Computed values

formula & symmetry & method & computed Eg [eV] \\
\hline
C4H12Br2CuN20 & P4nc & HSE06+D3(BJ) & 3.28 \\